| crystal | case | functional | remark | quadrupole coupling C_Q of ¹⁷O [MHz] |
|---|---|---|---|---|
| InGaZnO4 in a low-density amorphous state at 5.53 g/cm³ | O atom (bonded to 2 In and 1 Ga; 2.68 Å from the defect) at an O vacancy holding two H (charge +2; as one H on metal and a hydroxyl; the missing O was bonded to 1 In, 1 Ga and 1 Zn; nearest metals Zn at 1.9 Å, In at 2.1 Å, Ga at 2.7 Å, Zn at 3.4 Å and Zn at 3.4 Å) | HSE06 on r²SCAN geometries | such values missed their lab check; a learned potential made the glass | 5.72 |